First-principles data

Task: estimate the DFT (PBEsol) result for MoHfAs4 [Cm].
Answer: a 9.327 Å, b lattice parameter 3.354 Å, unit-cell parameter c 7.838 Å, mass per unit volume 8.894 g/cc, mean nearest-neighbour (NN) spacing 2.593 Å and conventional unit cell angle β 119.0 degrees

Task: estimate the DFT (PBE) result for a (110)-oriented chalcopyrite AlCuSe2 surface (film thickness 6.0 Å).
Answer: surface energy 0.31 J m⁻²

Task: estimate the PET-MAD-S 1.6 (machine-learned potential) result for a (110)-oriented CsCl-type MnV surface (film thickness 11.9 Å).
Answer: surface energy 3.52 J m⁻²

Task: estimate the PET-OMAD-S (machine-learned potential) result for Ti2ZrMoHfN5 [Cm].
Answer: bulk modulus B 260 GPa

Q: What does DFT (PBE) give for arsenic incorporated on the selenium sublattice (As_Se) in Pb3S2Se [P-3m1] (substitution level 1/4)?
A: The computed energy gap between occupied and unoccupied states is 0.000 eV.

Q: What does DFT (PBEsol) give for the (11-20) surface of GaAlN2 [R3m] (4.7 Å film)?
A: The mean nearest-neighbour (NN) spacing is 1.836 Å, the film thickness (nucleus to nucleus) is 3.268 Å and the separation of the closest pair of atoms is 1.798 Å.

Q: What does r2SCAN meta-GGA give for BaAlGe [P-6m2]?
A: The density of states within about 0.4 eV of the Fermi energy is 0.464 states/eV per atom.

Task: estimate the DFT (PBEsol) result for a (010)-oriented NiPtGe2 surface [Pmc2_1] (film thickness 17.9 Å).
Answer: density of states within about 0.2 eV of the Fermi energy 0.435 states/eV per atom